Calculated properties

Si(110), with one H on each top Si atom, etch step Cl2(g) → Cl (held as an anion, near the surface but with no covalent bond to it) + Cl (on the site's neighbour Si), with the surface's Si-Si parted, and Si-H formed (the first reaction of Cl2 near the Si-Si chain bond of (*Si)(*SiH)2SiH), 1.25 nm² cell by transition-state theory on rev-vdW-DF2//r2SCAN+rVV10 (remark: r2SCAN+rVV10 missed its lab check on barriers; a lower path may exist; another bond may react more easily; the path was followed in a higher electronic state) -> log10(r/s⁻¹) for barrier crossing per vacant site from the gas at 1 Torr and 25 °C -4.1, log10(r/s⁻¹) for barrier crossing per vacant site from the gas at 1 Torr and 250 °C -0.8, log10(r/s⁻¹) for barrier crossing per vacant site from the gas at 1 Torr and 600 °C 1.1, log10 of the rate constant in s⁻¹ for reaction from the adsorbed state at 25 °C 2.4, log10 of the rate constant in s⁻¹ for reaction from the adsorbed state at 250 °C 6.9
Au (Fm-3m, cubic), Cu substituting for Au at the (111) coherent twin boundary by r2SCAN (VASP) -> ΔV_rel at a site remote from the fault plane -5.0 Å3
α-Al2O3, Ru_{i} center, charge +3, spin 1/2, about C1 symmetry, nucleus: O with 3 Al at 1.86 to 2.11 Å and 1 Ru at 1.93 Å, 1.93 Å from the atom with the most spin by r2SCAN on HSE06 geometries (remark: in a test radical the isotropic part was over 25% off the all-electron value) -> ¹⁷O isotropic hyperfine coupling constant -9.58 MHz, ¹⁷O anisotropic hfi parameter (A∥ − a)/2 -11.7 MHz
interstitial Co in amorphous GeO2, εF = Eg/2, referenced to the VBM by DD-PBE0 on r2SCAN geometries (remark: not checked against measurements; a learned potential made the glass) -> most stable charge state 2 e
rock-salt BaO with 1 Ca for Ba in 16 formula units, stress-free, space group R3m, pseudocubic axes a ≤ b ≤ c, single domain at 0 K and fixed strain by r2SCAN+rVV10 with PBEsol's Born charges and ε∞ (remark: not checked against measurements; seems to include a switch that may be irreversible; the cell is polar, so this may be a frozen ferroelectric's response) -> ΔD/(ε0 ΔE) along c between E = ±1 MV/cm 81.1, ΔPc at 1 MV/cm (E ∥ c, stiffer sense) 4.47 μC/cm², energy storage density at 1 MV/cm in the stiffer direction along the c axis 1.96 J/cm³, electric polarisation induced by a 1 MV/cm field in the more polarisable sense of the c axis 9.70 μC/cm², volumetric energy density stored on charging to 1 MV/cm along c with the softer bias polarity 1.90 J/cm³
V_O+H complex in a-GaZnO with Ga:Zn = 2:1, mean over 7 sampled sites with 3 Ga nearby by HSE06 hybrid DFT (remark: a learned potential made the glass; not checked against measurements) -> lowest activation energy for one-step transfer of H from metal to oxygen forming OH, charge +1 1.47 eV, minimum single-hop migration barrier of H among metal sites, q = +1 1.95 eV
Mo3Al (Pm-3n), La on Mo's site, rich limits set by the pure elements or spontaneous vacancies, ignoring other compounds by optB86b-vdW on r2SCAN geometries (remark: not checked against measurements) -> defect formation energy of dissolved La, Mo-rich chemical potentials, bulk La reference 3.68 eV, defect formation energy of dissolved La, Al-rich chemical potentials, bulk La reference 3.38 eV
free-standing (001) slab of monoclinic (P21/c) ZrO2 with 6 cation layers, bare 2×1 supercell of 54 Å² with 2 Gd substituting for Zr and 1 O vacancy, dopants in cation layer 2 from the surface by r2SCAN+rVV10 (remark: not checked against measurements; includes a lasting rearrangement of the host) -> dopant solution energy (bixbyite Gd2O3 consumed, monoclinic ZrO2 formed) -0.142 eV per Gd, Δ(E_vac,near − E_vac,far) on doping (faces near to and far from the dopants) -0.55 eV
pristine rutile SnO2(110) after adsorption of 1.6 HBr/nm², lateral cell area of 1.29 nm² by r2SCAN+rVV10 (remark: sensitive to the slab's thickness) -> mean net atomic charge (Bader) of added Br with 1 Sn neighbors -0.54 e, ⟨d(Br–Sn)⟩ for added Br bonded to 1 Sn 2.549 Å
clean Ir(111) surface, band of the in-plane vibration of H bonded to three Ir (the higher in wavenumber of 2 such; one mode per cell) at the reacting site after the step SiHMe3 → SiMe3* + H*, lateral cell size 1.0 nm² by rev-vdW-DF2 (remark: not checked against measurements; the product may have lower forms) -> IR intensity per cell from the dynamic dipole normal to the surface 0.0 km/mol
polar orthorhombic (Pca21) Hf0.5Zr0.5O2 with Y on 12.5% of the cation sites and Mo on 6.25% of the cation sites, stress-free, one quasi-random Hf13Zr13Y4Mo2O64 cell, single domain, axis 1 the long one and 3 along the polarization as counted from fluorite by r2SCAN+rVV10 (remark: not checked against measurements) -> elastic constant C44 81 GPa, elastic constant C55 72 GPa, elastic constant C66 110 GPa
molybdenum (211) surface, bare before adsorption, with 1.0 × 10¹⁴ Br atoms/cm² adsorbed, lateral cell area of 0.97 nm² by r2SCAN+rVV10 (remark: r2SCAN+rVV10's magnetism here may be an artefact) -> number of back bonds broken in the simulation cell 0
amorphous In-Ga-O with In:Ga = 2:1, O atom (bonded to 2 In and 2 Ga; 3.63 Å from the defect) at an O vacancy holding one H (charge -1; as H on metal; the missing O was bonded to 2 In and 1 Ga; nearest metals Ga at 1.5 Å, In at 2.0 Å, In at 2.6 Å, In at 3.2 Å and Ga at 3.2 Å) by HSE06 on r2SCAN geometries (remark: such values missed their lab check; a learned potential made the glass; it may ionize in a larger cell; metals trap two of the electrons, and in HSE06 such forms are almost never as stable as charge +1; the sign means little, as η is near 1) -> ¹⁷O quadrupolar coupling constant C_Q 2.21 MHz
amorphous In-Ga-Zn oxide (In:Ga:Zn = 3:1:1), O atom (bonded to 2 In, 1 Ga and 1 Zn; 3.22 Å from the defect) at an O vacancy holding one H (charge +1; as H on metal; the missing O was bonded to 3 In and 1 Zn; nearest metals In at 2.1 Å, In at 2.2 Å, Zn at 2.6 Å, In at 2.7 Å and Zn at 2.9 Å) by r2SCAN meta-GGA (remark: not checked against measurements; a learned potential made the glass; without the cell's charged background, about 0.2 eV higher per unit of positive charge; with the core hole its sign may differ) -> O 1s XPS binding energy shift (initial-state approximation) referenced to the mean of all O sites in the defect-free film 0.23 eV, defect-induced initial-state shift in the O 1s binding energy of the same atom 0.02 eV
polar orthorhombic (Pca21) Hf0.25Zr0.75O2 with Al on 6.25% of the cation sites and compensating vacancies on 1.56% of the O sites, zero stress, single Zr23Hf7Al2O63 SQS cell, homogeneous polarization switching with polar and spacer layers interchanged by HSE06 on r2SCAN+rVV10 geometries (remark: not checked against measurements) -> transition-state energy for polarization switching, relative to the initial polar state 31.2 meV per formula unit
gas-phase silylation Co(EtCp)2 + SiH4 → Co(EtCp)(SiH3) + EtCpH, EtCpH: 1-ethylcyclopentadiene by ωB97X-D3(BJ) -> Co-Si bond length in the first product (bond formed by the reaction) 2.37 Å, Mayer bond order (MBO) of the newly formed Co–Si bond in the first product 0.95, net atomic charge of Co in the first product by Hirshfeld partitioning 0.24 e, length of the new hydrogen–carbon bond in the second reaction product 1.11 Å, MBO of the newly formed H–C bond in product 2 0.92
clean Nb(100) surface, recoil ejection of Nb from the surface, topmost Nb atom kicked along the outward surface normal, bonded by 9 Nb-Nb bonds, 0.87 nm² supercell, T = 0 K by PBEsol on r2SCAN geometries (remark: the same calculation in r2SCAN missed its lab check on differences between elements' cohesive energies) -> single-point removal energy of neutral Nb with no geometry optimization 8.36 eV
La2O3(0001) (hexagonal, hydroxylated, 10.0 OH/nm²), O atom (in HO2; bonded to H and O, and to La of the surface; donating an H bond to O) of the adsorbed product of the step OH* + H2O2 → OOH* + H2O, adsorbate coverage of 0.83 per nm² by HSE06 ΔSCF on r2SCAN+rVV10 geometries (remark: its lab check passed, but had no case like this; one of several forms of this termination; the surface is metastable, as it has a lower form; the product may have lower forms; a little less sure, as it converged slowly) -> EB(O 1s) (adsorbate-free surface E_vac = 0, calibrated to one experimental line) 536.46 eV
combined H3PO4 and H3O⁺ cleavage of the Si-O bond of Si(CH3)3-OSi(OH)3, a cluster model of a silylated oxide or low-k film, in water, with 3 extra waters treated explicitly, 1 mol L⁻¹ preassembled etchant, direct pathway involving no adduct by ωB97M-V/C-PCM//B3LYP-D4 (remark: this method missed its lab check; the change with temperature is unreliable) -> log10(k_Eyring/s⁻¹) per bond at 80 °C with 1 mol/L pre-associated etchant -5.0, log10(k_Eyring/s⁻¹) per bond at 160 °C with 1 mol/L pre-associated etchant -3.6
diffusion of the Si vacancy along the (112)[1-10] symmetric tilt grain boundary in C11b MoSi2 by r2SCAN meta-GGA (remark: not checked against measurements) -> migration activation energy Ea,m parallel to [1-10] 1.18 eV, migration activation energy Ea,m parallel to [11-1] 1.45 eV, lowest-direction migration energy relative to bulk 0.60 eV, migration barrier in the easiest direction minus the bulk's, plus the segregation energy -0.85 eV
baddeleyite-type HfO2, N_{O}-Sc_{Hf} pair, energetically preferred configuration in each charge state by HSE06 hybrid DFT (remark: the spin is unsure; the supercell may bias an open shell's anisotropy; not checked against measurements) -> defect level E(+2/+1) − Ev, hydrostatic strain with ΔV/V₀ = -1.5% 1.670 eV, defect level E(+2/+1) − Ev, hydrostatic strain with ΔV/V₀ = +1.5% 1.682 eV, CTL (+2/+1) referenced to the valence band edge, -2% in-plane biaxial strain on (001) 1.715 eV, CTL (+2/+1) referenced to the valence band edge, +2% in-plane biaxial strain on (001) 1.706 eV, ε(+2/+1) − E_VBM under [100] uniaxial stress at -1% strain 1.666 eV, ε(+2/+1) − E_VBM under [100] uniaxial stress at +1% strain 1.664 eV
hydrogen-terminated germanium (111) with one Ge-H bond per top-layer atom, etch step (*Ge)3GeH + CF3(g) → (*Ge)3Ge• + CHF3(g) (CF3• taking H), periodic slab with a lateral area of 1.25 nm² by rev-vdW-DF2//r2SCAN+rVV10 (remark: not checked against measurements) -> adsorption energy of the pre-reaction complex (negative if exothermic) -0.14 eV, relative energy of the separated products (separated reactants = 0) -1.60 eV, ΔE (separated reactants → adsorbed products) -1.72 eV, energy required to desorb the volatile reaction product 0.12 eV
α-cristobalite SiO2(101) slab with 4.9 surface NH2 sites per nm², reaction N-H* + WF6 → N-WF5* + HF (first ligand exchange), periodic cell with a 1.63 nm² cross section by r2SCAN+rVV10 (remark: not checked against measurements; the surface is metastable, as it has a lower form) -> energy of adsorption of the unreacted species (exothermic taken as negative) -0.93 eV, ΔE from infinitely separated reactants to infinitely separated products 0.31 eV, overall reaction energy at the most favourable site found (isolated reactants → isolated products) 0.17 eV, energy of the adsorbed products relative to the separated reactants, prior to desorption -0.49 eV, ΔE for desorption of the volatile product 0.81 eV
a-In–Ga–Zn–O with cation ratio In:Ga:Zn = 1:3:6, O atom (of a hydroxyl; neighbours Ga at 1.92 Å (which has 4 O), Zn at 1.98 Å (4 O); H at 0.980 Å; 0.98 Å from the defect) at interstitial H (charge -1; as a hydroxyl; nearest metals Zn at 2.4 Å, Ga at 2.4 Å, Ga at 2.6 Å, Ga at 2.8 Å and Zn at 3.1 Å) by r2SCAN meta-GGA (remark: such values missed their lab check; a learned potential made the glass; metals trap two of the electrons, and in HSE06 such forms are almost never as stable as charge +1) -> ¹⁷O quadrupolar coupling constant C_Q -5.31 MHz, asymmetry parameter of the nuclear quadrupole interaction 0.86